We ran DFT (r2SCAN) on the 12 O atoms (those within 4 Å of the defect) at interstitial H (charge -1; as H on metal; nearest metals Zn at 1.6 Å, In at 1.8 Å, In at 3.2 Å, In at 3.4 Å and Ga at 3.5 Å) in a-InGaZnO (In:Ga:Zn = 2:1:1) (remark: not checked against measurements; a learned potential made the glass; usually not the lowest form at this charge; includes a lasting rearrangement of the glass; without the cell's charged background, about 0.2 eV higher per unit of positive charge) and found that its mean initial-state O 1s binding-energy shift (relative to the same atoms without the defect) is -0.04 eV. When Al(CH3)3 adsorbed on Al/Ni-terminated NiAl(110) precovered with 1.2 acac per nm² (1.64 nm² cell, acac: acetylacetonate) is calculated with rev-vdW-DF2, the net Bader charge on the adsorbate is -0.17 e, the work function change on adsorption is 0.13 eV and the highest harmonic wavenumber of the adsorbate is 3009 cm-1. We ran hybrid DFT (HSE06) on interstitial F diffusion in rutile germania (path: the lowest for long-range travel along one line, charge +1) (remark: not checked against measurements) and found that its migration barrier is 1.86 eV. We ran HSE06-D3(BJ)//r²SCAN+rVV10 on the ligand transfer F* + SiCl(CH3)3 → Cl* + SiF(CH3)3, which hands Cl to a top Zr atom (originally bonded to 6 F) on β-ZrF4(100) (1.54 nm² cell) (remark: r2SCAN+rVV10 missed its lab check on barriers; a lower path may exist) and found that its activation barrier (from the adsorbed state) is 1.03 eV, its transition-state energy (relative to the separated reactants) is 0.01 eV, its reverse barrier (from the adsorbed products) is 0.99 eV and its overall barrier (largest rise from any state to a later one, desorption included) is 1.03 eV. We ran scalar-relativistic Hartree-Fock on the Ca + Pd system (two neutral atoms in free space) (lowest electronic state found, head-on collision, vs. center-of-mass energy) (remark: not checked against measurements) and found that its distance of closest approach (at 3 eV) is 1.810 Å, its distance of closest approach (at 10 eV) is 1.555 Å, its distance of closest approach (at 30 eV) is 1.312 Å, its distance of closest approach (at 100 eV) is 1.037 Å, its distance of closest approach (at 300 eV) is 0.809 Å and its distance of closest approach (at 1000 eV) is 0.588 Å. We ran DFT (r2SCAN) on Al at the Mo(110)/β-Si₃N₄(0001) coincidence interface (solute at an Mo site, 1.2 Å from the interface plane, 1.05 nm² of interface per solute atom, matching 15:2 surface unit cells, rotated 19.5°, Si₃N₄ at 3.6% and 1.5% strain) (remark: not checked against measurements; an idealized interface, with no sites tried inside the Si3N4) and found that its segregation energy from a substitutional site in bulk Mo (negative if bound) is -0.13 eV. We ran r²SCAN+rVV10 on the reaction Ga(C2H5)2* + F* → Ga vacancy + GaF(C2H5)2(g) at a top Ga atom (originally bonded to 3 F and 2 O) on fluorinated β-Ga₂O₃(010) with 11.6 F/nm² (1.37 nm^2 surface supercell) (remark: not checked against measurements; a state may be metastable; the surface is metastable, as it has a lower form) and found that its desorption energy of the etch product is 3.47 eV. When an unsupported (101) nanosheet comprising 5 cationic layers of t-HfO₂ (P42/nmc) (Miller indices refer to a 3.6 × 3.6 × 5.2 Å cell, 1 O per 45 Å² cell on each surface replaced by 2 Cl each) is calculated with PBEsol on r²SCAN+rVV10 geometries (remark: not checked against measurements), the surface energy (mean of both faces, relative to the crystal and free HCl and H2O at 0 K) is 0.52 J/m², the energy relative to the bulk monoclinic (P21/c) phase and free HCl and H2O at 0 K is 279.6 meV per cation, the energy of the crystal that it was cut from relative to the bulk monoclinic (P21/c) phase is 134.8 meV per cation, the energy change from the bare film (per O replaced by 2 Cl, taking up HCl and giving off H2O, negative if favorable) is -2.017 eV and the magnitude of the difference between its faces' vacuum levels is 0.00 eV.